Computed values

- hydrogen interstitial defect in amorphous In-Ga-Zn oxide of metal composition In:Ga:Zn = 5:1:6, 162-atom model no. 6: HSE06 (relaxed in HSE06) + transition-state theory with r²SCAN prefactors (remark: a learned potential made the glass; the activation energy is too high, to judge by measurements) log10 of the defect diffusion coefficient in cm²/s for charge state +1 at 100 °C -13.8, log10 of the defect diffusion coefficient in cm²/s for charge state +1 at 200 °C -11.3, log10 of the defect diffusion coefficient in cm²/s for charge state +1 at 300 °C -9.7, log10 of the defect diffusion coefficient in cm²/s for charge state +1 at 400 °C -8.6
- hydrogen interstitial defect in amorphous In-Ga-Zn oxide of metal composition In:Ga:Zn = 2:1:1, mean of the samples: r²SCAN + transition-state theory (remark: a learned potential made the glass; the activation energy is too high, to judge by measurements) log10 D_eff [cm²/s] (T = 100 °C, EF = CBM, trapping at q = -1) -17.8
- an O vacancy in amorphous In-Ga-Zn oxide (In:Ga:Zn = 3:1:2), 168-atom sample no. 4: r²SCAN + transition-state theory (remark: a learned potential made the glass; not checked against measurements; corrected for the glass's own relaxation) log10 D_eff [cm²/s] (T = 100 °C, EF = CBM, trapping at q = 0) -20.9
- H interstitial in amorphous In-Zn-O (In:Zn = 2:1), 168-atom model no. 7: HISS + transition-state theory with r²SCAN prefactors (remark: a learned potential made the glass; the activation energy is too high, to judge by measurements) log10 of the defect diffusion coefficient in cm²/s for charge state +1 at 100 °C -18.5
- oxygen vacancy in amorphous indium–gallium–zinc oxide (In:Ga:Zn atomic ratio 5:1:3), 168-atom model no. 2: DD-PBE0 + transition-state theory with r²SCAN prefactors (remark: a learned potential made the glass; not checked against measurements; corrected for the glass's own relaxation) log10 of the defect diffusion coefficient in cm²/s for charge state +2 at 100 °C -19.2, log10 of the defect diffusion coefficient in cm²/s for charge state +2 at 200 °C -15.1
- interstitial H in amorphous In-Zn oxide (In:Zn = 1:2), mean over samples: HSE06 + transition-state theory with r²SCAN prefactors (remark: a learned potential made the glass; the activation energy is too high, to judge by measurements) log10 D_eff [cm²/s] (T = 100 °C, EF = CBM, trapping at q = -1) -17.0, log10 D_eff [cm²/s] (T = 200 °C, EF = CBM, trapping at q = -1) -13.7, log10 D_eff [cm²/s] (T = 300 °C, EF = CBM, trapping at q = -1) -11.5, log10 D_eff [cm²/s] (T = 400 °C, EF = CBM, trapping at q = -1) -10.0
- interstitial H in amorphous In-W-Zn oxide (In:W:Zn = 3:1:2), 155-atom sample no. 2: HSE06 (relaxed in HSE06) + transition-state theory with r²SCAN prefactors (remark: a learned potential made the glass; the activation energy is too high, to judge by measurements on In-Ga-Zn oxides) log10 of the defect diffusion coefficient in cm²/s for charge state +1 at 100 °C -15.7, log10 of the defect diffusion coefficient in cm²/s for charge state +1 at 200 °C -12.8, log10 of the defect diffusion coefficient in cm²/s for charge state +1 at 300 °C -10.9, log10 of the defect diffusion coefficient in cm²/s for charge state +1 at 400 °C -9.6
- H interstitial in amorphous Sn-Zn-O (Sn:Zn = 1:2), 154-atom model no. 5: HSE06 (relaxed in HSE06) + transition-state theory with r²SCAN prefactors (remark: a learned potential made the glass; the activation energy is too high, to judge by measurements on In-Ga-Zn oxides) log10 D_eff [cm²/s] (T = 100 °C, EF = CBM, trapping at q = -1) -15.6, log10 D_eff [cm²/s] (T = 200 °C, EF = CBM, trapping at q = -1) -12.6, log10 D_eff [cm²/s] (T = 300 °C, EF = CBM, trapping at q = -1) -10.7, log10 D_eff [cm²/s] (T = 400 °C, EF = CBM, trapping at q = -1) -9.3
- an O vacancy in amorphous InGaZnO4 of low density (5.24 g/cm³), 168-atom sample no. 6: HSE06 + transition-state theory with r²SCAN prefactors (remark: a learned potential made the glass; not checked against measurements; corrected for the glass's own relaxation) log10 of the defect diffusion coefficient in cm²/s for charge state +2 at 100 °C -25.3, log10 of the defect diffusion coefficient in cm²/s for charge state +2 at 200 °C -19.8
- H interstitial in amorphous In-W-O (In:W = 14:1), mean of the samples: DD-PBE0 + transition-state theory with r²SCAN prefactors (remark: a learned potential made the glass; the activation energy is too high, to judge by measurements on In-Ga-Zn oxides) log10 D_eff [cm²/s] (T = 100 °C, EF = CBM, trapping at q = -1) -18.3, log10 D_eff [cm²/s] (T = 200 °C, EF = CBM, trapping at q = -1) -14.8, log10 D_eff [cm²/s] (T = 300 °C, EF = CBM, trapping at q = -1) -12.5, log10 D_eff [cm²/s] (T = 400 °C, EF = CBM, trapping at q = -1) -10.9
- H interstitial in amorphous In-Ti-O (In:Ti = 5:1), mean of the samples: DD-PBE0 + transition-state theory with r²SCAN prefactors (remark: a learned potential made the glass; the activation energy is too high, to judge by measurements on In-Ga-Zn oxides) log10 of the defect diffusion coefficient in cm²/s for charge state +1 at 100 °C -18.4, log10 of the defect diffusion coefficient in cm²/s for charge state +1 at 200 °C -14.8, log10 of the defect diffusion coefficient in cm²/s for charge state +1 at 300 °C -12.4, log10 of the defect diffusion coefficient in cm²/s for charge state +1 at 400 °C -10.7
- hydrogen interstitial defect in amorphous In-Ga-Zn oxide of metal composition In:Ga:Zn = 1:1:4, 156-atom model no. 5: HSE06 + transition-state theory with r²SCAN prefactors (remark: a learned potential made the glass; the activation energy is too high, to judge by measurements) log10 of the defect diffusion coefficient in cm²/s for charge state +1 at 100 °C -17.8, log10 of the defect diffusion coefficient in cm²/s for charge state +1 at 200 °C -14.1, log10 of the defect diffusion coefficient in cm²/s for charge state +1 at 300 °C -11.7, log10 of the defect diffusion coefficient in cm²/s for charge state +1 at 400 °C -10.1
- an O vacancy in amorphous In-Ga-Zn oxide (In:Ga:Zn = 4:1:1), 174-atom sample no. 1: r²SCAN + transition-state theory (remark: a learned potential made the glass; not checked against measurements) log10 of the defect diffusion coefficient in cm²/s for charge state +2 at 100 °C -17.2, log10 of the defect diffusion coefficient in cm²/s for charge state +2 at 200 °C -13.7, log10 of the defect diffusion coefficient in cm²/s for charge state +2 at 300 °C -11.6, log10 of the defect diffusion coefficient in cm²/s for charge state +2 at 400 °C -10.1
- oxygen vacancy in amorphous indium–gallium–zinc oxide (In:Ga:Zn atomic ratio 3:1:1), mean of the samples: HISS + transition-state theory with r²SCAN prefactors (remark: a learned potential made the glass; not checked against measurements) log10 D_eff [cm²/s] (T = 100 °C, EF = CBM, trapping at q = 0) -22.5
- H interstitial in amorphous In-W-O (In:W = 5:1), 165-atom model no. 1: DD-PBE0 + transition-state theory with r²SCAN prefactors (remark: a learned potential made the glass; the activation energy is too high, to judge by measurements on In-Ga-Zn oxides) log10 of the defect diffusion coefficient in cm²/s for charge state +1 at 100 °C -19.1, log10 of the defect diffusion coefficient in cm²/s for charge state +1 at 200 °C -15.4, log10 of the defect diffusion coefficient in cm²/s for charge state +1 at 300 °C -12.9, log10 of the defect diffusion coefficient in cm²/s for charge state +1 at 400 °C -11.2
- interstitial H in amorphous Ga2O3, 180-atom sample no. 7: HISS + transition-state theory with r²SCAN prefactors (remark: a learned potential made the glass; the activation energy is too high, to judge by measurements) log10 of the defect diffusion coefficient in cm²/s for charge state +1 at 100 °C -19.7, log10 of the defect diffusion coefficient in cm²/s for charge state +1 at 200 °C -15.8
- hydrogen interstitial defect in amorphous In-Ga-Mg oxide of metal composition In:Ga:Mg = 1:1:1, 154-atom model no. 6: r²SCAN + transition-state theory (remark: a learned potential made the glass; the activation energy is too high, to judge by measurements on In-Ga-Zn oxides) log10 of the defect diffusion coefficient in cm²/s for charge state +1 at 100 °C -18.2, log10 of the defect diffusion coefficient in cm²/s for charge state +1 at 200 °C -14.6, log10 of the defect diffusion coefficient in cm²/s for charge state +1 at 300 °C -12.3, log10 of the defect diffusion coefficient in cm²/s for charge state +1 at 400 °C -10.6
- oxygen vacancy (V_O) in amorphous gallium zinc oxide with Ga:Zn = 5:1, 174-atom model no. 4: HISS + transition-state theory with r²SCAN prefactors (remark: a learned potential made the glass; not checked against measurements; corrected for the glass's own relaxation) log10 of the defect diffusion coefficient in cm²/s for charge state +2 at 100 °C -27.2, log10 of the defect diffusion coefficient in cm²/s for charge state +2 at 200 °C -21.6, log10 of the defect diffusion coefficient in cm²/s for charge state +2 at 300 °C -18.0, log10 of the defect diffusion coefficient in cm²/s for charge state +2 at 400 °C -15.4
- oxygen vacancy in amorphous indium–gallium–zinc oxide (In:Ga:Zn atomic ratio 1:4:1), 174-atom model no. 6: HSE06 + transition-state theory with r²SCAN prefactors (remark: a learned potential made the glass; not checked against measurements; corrected for the glass's own relaxation) log10 of the defect diffusion coefficient in cm²/s for charge state +2 at 100 °C -24.1
- hydrogen interstitial defect in amorphous In-Hf-Zn oxide of metal composition In:Hf:Zn = 3:1:2, 145-atom model no. 6: HISS + transition-state theory with r²SCAN prefactors (remark: a learned potential made the glass; the activation energy is too high, to judge by measurements on In-Ga-Zn oxides; corrected for the glass's own relaxation) log10 of the defect diffusion coefficient in cm²/s for charge state +1 at 100 °C -24.3, log10 of the defect diffusion coefficient in cm²/s for charge state +1 at 200 °C -19.4, log10 of the defect diffusion coefficient in cm²/s for charge state +1 at 300 °C -16.2, log10 of the defect diffusion coefficient in cm²/s for charge state +1 at 400 °C -13.9
- H interstitial in amorphous Ga-Zn-O (Ga:Zn = 1:2), mean of the samples: HSE06 (relaxed in HSE06) + transition-state theory with r²SCAN prefactors (remark: a learned potential made the glass; the activation energy is too high, to judge by measurements) log10 D_eff [cm²/s] (T = 100 °C, EF = CBM, trapping at q = -1) -18.9, log10 D_eff [cm²/s] (T = 200 °C, EF = CBM, trapping at q = -1) -15.2